Simulation summary

With DD-PBE0 on HSE06 geometries, we obtain for a pair made of a Si-for-Hf substitution and a Si-for-Hf substitution in baddeleyite-type hafnia (charge state +1, total spin 1/2, approximate point group C1) a total hafnium spin population of -0.02 electrons, a total oxygen spin population of 1.02 electrons and a total silicon spin population of -0.01 electrons.

Calculations on a pair made of a La-for-Hf substitution and a P-for-Si substitution in hafnon (hafnium silicate) (charge state -1, total spin 1/2, approximate point group C1) with PBEsol on HSE06 geometries (remark: this charge is never the stable one) yield a total hafnium spin population of 0.06 electrons, a total lanthanum spin population of 0.00 electrons, a total oxygen spin population of 0.47 electrons, a total phosphorus spin population of 0.45 electrons and a total silicon spin population of 0.02 electrons.